Simulation summary

1. intermetallic TiCo2Pt (P4/mmm, no. 123): HSE06 elastic constant C44 192.0 GPa, Poisson's ratio (Hill average) 0.243
2. rubidium nickel bromide Rb2NiBr5 (I4mm, no. 107): MACE-MPA-0 (machine-learned potential) elastic constant C44 4.85 GPa, Poisson's ratio (Hill average) 0.279, longitudinal speed of sound in a polycrystal 2.034 km/s, transverse speed of sound in a polycrystal 1.127 km/s, elastic Debye temperature 113.2 K
3. cobalt nickel silicide Co4NiSi10 (I4/mmm, no. 139): SevenNet-l3i5 (machine-learned potential) elastic constant C44 54.43 GPa, Poisson's ratio (Hill average) 0.405
4. intermetallic CoPdNi4 (P3m1, no. 156): SevenNet-0 (machine-learned potential) elastic constant C44 40.22 GPa, Poisson's ratio (Hill average) 0.375, longitudinal speed of sound in a polycrystal 5.404 km/s, transverse speed of sound in a polycrystal 2.414 km/s, elastic Debye temperature 356.6 K
5. ordered In0.625Ga0.375Se0.75S0.25 (P3m1, no. 156): PET-OMat-S+D3(BJ) (machine-learned potential) elastic constant C44 8.47 GPa, Poisson's ratio (Hill average) 0.278
6. lithium lutetium selenide LiLuSe2 (R-3m, no. 166): PBEsol elastic constant C44 24.03 GPa, Poisson's ratio (Hill average) 0.231, longitudinal speed of sound in a polycrystal 3.657 km/s, transverse speed of sound in a polycrystal 2.164 km/s, elastic Debye temperature 257.4 K
7. intermetallic Zr3Pt2AuAl3 (P-62m, no. 189): PET-MAD-S 1.6 (machine-learned potential) (remark: doubtful: it relaxed to a cell whose proportions differ from the given one's by over 8%) elastic constant C44 90.58 GPa, Poisson's ratio (Hill average) 0.344, longitudinal speed of sound in a polycrystal 4.752 km/s, transverse speed of sound in a polycrystal 2.317 km/s, elastic Debye temperature 295.5 K
8. scandium telluride Sc2Te3 (R-3, no. 148): SevenNet-l3i5 (machine-learned potential) elastic constant C44 18.85 GPa, Poisson's ratio (Hill average) 0.255, longitudinal speed of sound in a polycrystal 3.188 km/s, transverse speed of sound in a polycrystal 1.828 km/s, elastic Debye temperature 193.4 K
9. intermetallic Y3Pd2Al (P4/mmm, no. 123): SevenNet-l3i5 (machine-learned potential) elastic constant C44 15.14 GPa, Poisson's ratio (Hill average) 0.395, longitudinal speed of sound in a polycrystal 4.101 km/s, transverse speed of sound in a polycrystal 1.707 km/s, elastic Debye temperature 203.6 K
10. ordered SnCd0.25Hg0.75S2 (P-3m1, no. 164): PET-OMat-S (machine-learned potential) elastic constant C44 1.40 GPa, highest zone-centre vibration of the computed cell 338.4 cm⁻¹, Poisson's ratio (Hill average) 0.271
11. intermetallic Co2PdNi (I-4m2, no. 119): PET-OMat-S (machine-learned potential) elastic constant C44 114.4 GPa, Poisson's ratio (Hill average) 0.292, longitudinal speed of sound in a polycrystal 5.233 km/s, transverse speed of sound in a polycrystal 2.835 km/s, elastic Debye temperature 410.7 K
12. niobium iridium silicide Nb2IrSi2 (P4/mbm, no. 127): PET-OMat-S (machine-learned potential) elastic constant C44 107.8 GPa, Poisson's ratio (Hill average) 0.269, longitudinal speed of sound in a polycrystal 6.062 km/s, transverse speed of sound in a polycrystal 3.406 km/s, elastic Debye temperature 452.5 K